Calculated properties

crystal & symmetry & functional & remark & net magnetization [μB per atom] \\
\hline
SnSbTe$_{3}$ & P2$_{1}$/m & r2SCAN+rVV10 & - & 0.00 \\
ordered MgTe$_{0.75}$S$_{0.25}$ & P-43m & r2SCAN+rVV10 & - & 0.00 \\
WPd2 & Immm & DFT-PBEsol & - & 0.00 \\
Bi2Sn2Te5 & P-3m1 & DFT-HSE06 & - & 0.00 \\
WPt5P & P4/mmm & DFT-r2SCAN & the magnetic order is undecided & 0.00 \\
CoTi$_{2}$O$_{2}$(PO$_{4}$)$_{2}$ & P2$_{1}$/c & r2SCAN+U & the magnetic order is undecided & 0.20 \\
CaCdO$_{2}$ & R-3m & DFT-HSE06 & - & 0.00 \\
ordered Hg$_{0.5}$Cd$_{0.5}$O & C2/m & r2SCANh & - & 0.00 \\